First-principles data

| Crystal | Space group | System | Method | Remark | ΔEf [eV] |
|---|---|---|---|---|---|
| trigonal HfNbPtS6 (hafnium niobium platinum sulfide) | P3m1, trigonal | neutral platinum interstitial (Pt(i)), 36-atom supercell, referenced to the pure elements | HSE06+D3(BJ) | doubtful: it includes the strain energy of another functional's geometry | 0.55 |
| Sr3Sb2S4Te2 | R-3m | neutral S vacancy (next to 3 Sb and 3 Sr), 33-atom cell, from the pure elements | DFT (LDA) | doubtful: it includes the strain energy of another functional's geometry | 3.11 |
| trigonal La-Pd-Ni-Ga compound La2Pd3NiGa2 | P3m1, trigonal | neutral nickel-on-gallium antisite defect (NiGa) (next to 3 Ni and 3 Pd), 32-atom supercell, referenced to the pure elements | r2SCAN+rVV10 | - | 1.22 |
| cubic CsRbHgTe (cesium rubidium mercury telluride) | F-43m, cubic | neutral tellurium-on-mercury antisite defect (TeHg), 32-atom supercell, referenced to the pure elements | DFT-HSE06 | doubtful: it includes the strain energy of another functional's geometry | 1.09 |
| hexagonal Ba-Pd-Al compound BaPd2Al9 | P6/mmm, hexagonal | neutral vacant palladium site (VPd), 24-atom supercell, referenced to the pure elements | SevenNet-0 (machine-learned potential) | - | 2.18 |
| rhombohedral ordered Hg0.25Zn0.75S0.75Te0.25 | R3m, rhombohedral | neutral vacant zinc site (VZn) (site 2 of 3), 32-atom supercell, referenced to the pure elements | DFT (LDA) | doubtful: it includes the strain energy of another functional's geometry | 1.83 |
| rhombohedral Zr6CO | R32, rhombohedral | neutral carbon interstitial (C(i)), 32-atom supercell, referenced to the pure elements | PET-OMAD-S (machine-learned potential) | - | -2.16 |
| orthorhombic Ba2GaSi3 (barium gallium silicide) | Fmmm, orthorhombic | neutral vacant gallium site (VGa), 24-atom supercell, referenced to the pure elements | OFR2 | doubtful: it includes the strain energy of another functional's geometry | 0.80 |
| cubic Hf-Fe-Pd compound HfFe4Pd | F-43m, cubic | neutral vacant hafnium site (VHf), 24-atom supercell, referenced to the pure elements | MACE-MPA-0 (machine-learned potential) | - | 4.42 |
| rhombohedral TaBSe | R-3m, rhombohedral | neutral tantalum interstitial (Ta(i)), 24-atom supercell, referenced to the pure elements | OFR2 | doubtful: it includes the strain energy of another functional's geometry | 3.59 |
| monoclinic Pb7S5SeTe | Cm, monoclinic | neutral selenium-on-sulfur antisite defect (SeS) (site 3 of 5), 42-atom supercell, referenced to the pure elements | optB86b-vdW | doubtful: it includes the strain energy of another functional's geometry | 0.22 |
| La6RhZn2 | P-62m | neutral Zn interstitial, 27-atom cell, from the pure elements | DFT-r2SCAN | - | -0.62 |
| Ni5Ge2 | Cccm | neutral Ni-on-Ge antisite, 28-atom cell, Ni-rich | mBEEF | doubtful: it includes the strain energy of another functional's geometry | 0.80 |
| NiAgS4 | P2/c | neutral S-on-Ni antisite, 24-atom cell, from the pure elements | DFT-HSE06 | doubtful: it includes the strain energy of another functional's geometry | 2.08 |
| rhombohedral Ca-Pd-Au-Ag compound Ca4PdAu2Ag | R-3m, rhombohedral | neutral vacant gold site (VAu), 32-atom supercell, referenced to the pure elements | DFT-HSE06 | doubtful: it includes the strain energy of another functional's geometry | 1.48 |
| triclinic ordered Ge0.9375Si0.0625 | P1, triclinic | neutral vacant germanium site (VGe) (site 11 of 15), supercell size: 32 atoms, chemical potential limit: Ge-rich | DFT-r2SCAN | doubtful | 2.58 |
| trigonal Cd6S2Se3Te | P3m1, trigonal | neutral vacant cadmium site (VCd) (site 6 of 6), 48-atom supercell, referenced to the pure elements | MACE-MPA-0+D3(BJ) (machine-learned potential) | - | 2.14 |
| cubic Au-Cu-Sn compound AuCu4Sn | F-43m, cubic | neutral vacant tin site (VSn), 24-atom supercell, referenced to the pure elements | vdW-DF2 | doubtful | -0.24 |
| InSe2 | - | neutral Se vacancy (next to 3 In) in a sheet, 24-atom cell, In-rich | MS0 | doubtful: it includes the strain energy of another functional's geometry | 1.41 |
| monoclinic Ta3NbV2C3 (tantalum niobium vanadium carbide) | Cm, monoclinic | neutral vacant tantalum site (Va(Ta)) (site 3 of 3), 27-atom supercell, referenced to the pure elements | DFT-HSE06 | doubtful: it includes the strain energy of another functional's geometry | 5.36 |
| YNiZn11 | P-1 | neutral Ni-on-Zn antisite (next to 1 Ni, 2 Y and 9 Zn), 26-atom cell, from the pure elements | DFT-HSE06 | doubtful: it includes the strain energy of another functional's geometry | -0.14 |
| tetragonal Mg-Pt-In compound Mg12PtIn3 | P4/mmm, tetragonal | neutral indium interstitial (In(i)), 32-atom supercell, referenced to the pure elements | DFT-PBEsol | - | 1.16 |
| trigonal MnCoGe (manganese cobalt germanide) | P31m, trigonal | neutral vacant germanium site (VGe) (next to 6 Co and 3 Mn), 27-atom supercell, referenced to the pure elements | MACE-MPA-0 (machine-learned potential) | - | 2.18 |
| trigonal Ni2AuInSb (nickel gold indium antimonide) | P3m1, trigonal | neutral vacant antimony site (VSb), 45-atom supercell, referenced to the pure elements | DFT-r2SCAN | - | 2.16 |